| formula | space group | case | method | remark | result |
|---|---|---|---|---|---|
| zinc-blende InP | F-43m | As on P's site, neutral | DFT (PBEsol) | - | diagonal element of the isotropic on-site force-constant matrix of As 9.9 eV/Å² |
| elementary step SiH₄* → SiH₃* + H* on the Si termination of tetragonal MoSi₂(112) at 14.5 nm⁻² F precoverage | - | A = 1.24 nm² | rev-vdW-DF2 | this method missed its lab check on clean surfaces' barriers; the surface itself rearranges; the layer rearranges into a higher form than its reference, and a lower one may exist; an adsorbed state may be short-lived; the layer has a lower arrangement that the search missed; the barrier may be too high, as the path starts above the reactants' lowest state; the saddle has no imaginary mode on a rigid slab; may include a further rebuilding of the surface | activation barrier for the back reaction starting from separately adsorbed products 1.01 eV |
| clean (100) surface of silicon with p(2×2) ordering of buckled dimers | - | C atom (bonded to H and 2 C; one of 3 alike) of intact adsorbed aniline, at a coverage of 0.85/nm² | r2SCAN on r2SCAN+rVV10 geometries | less sure, as electrons probably drifted into a level that the hole pulls down | Bader charge of C with the core hole (hole charge included) -1.22 e; change in adsorbate Bader electron population from the ground state to the core-hole state (overestimates electron transfer) 0.34 |
| wurtzite GaN with Be on 12.5% of the cation sites and compensating vacancies on 4.17% of the N sites | - | stress-free, one quasi-random Ga42Be6N46 cell | HSE06 hybrid DFT | the same calculation in r2SCAN+rVV10 missed its lab check | εxx^∞ (x ⊥ c) 4.96; ε∞ (E ∥ c) 5.07 |
| EtOH adsorbed on amorphous HfO2 with 6.7 OH per nm² | - | coverage 0.84 per nm², intact | r2SCAN+rVV10 | one small patch, and a learned potential made the glass | Q_Bader(adsorbate), net 0.01 e; VL shift upon adsorption -0.17 eV |
| Mn at the Σ9 (114)[1-10] symmetric tilt grain boundary in fcc Cu | - | substituting for Cu 0.6 Å from the boundary plane, one solute atom per 1.08 nm² | r2SCAN meta-GGA | this method missed its lab check | segregation energy ΔE_seg from a bulk Cu substitutional site (negative if bound) 0.07 eV |
| one Sn atom on free-standing monolayer h-BN with an isolated B vacancy, rim-substituted by 3 O atoms | - | - | HSE06+rVV10 on r2SCAN+rVV10 geometries | not checked against measurements; assumes that the spin changes freely | energy barrier for passing through the monolayer from the landing site 4.94 eV |
| hydrogen interstitial close to the amorphous HfO₂/amorphous In₃GaZn₂O₈ interface | - | 0.6 Å deep in the amorphous HfO₂ measured from interface #1, number of bonds: 1 to O for charge +1 e, 2 to Hf and 1 to Zn for charge -1 e | TASK | one site in one model; a metastable level in HSE06; the same calculation in HSE06 missed its lab check | ε(0/-1) − E_VBM, a-In₃GaZn₂O₈ 0.33 eV |